Q: What does LAK on r2SCAN geometries give for a Zn atom (with a share of the trapped electrons; neighbours O at 1.96, 2.08 and 2.09 Å; nearest metal Zn at 2.39 Å; 1.78 Å from the defect) at an O vacancy holding one H (charge -1; as H on metal; the missing O was bonded to 1 Ga and 3 Zn; nearest metals Zn at 1.7 Å, Ga at 1.7 Å, Zn at 1.8 Å, Zn at 2.1 Å and Zn at 3.7 Å) in amorphous Ga-Zn oxide (Ga:Zn = 1:1) (remark: such values missed their lab check; a learned potential made the glass; it may ionize in a larger cell; metals trap two of the electrons)?
A: The C_Q (e²qQ/h) of ⁶⁷Zn is -21.5 MHz and the EFG asymmetry parameter η is 0.08.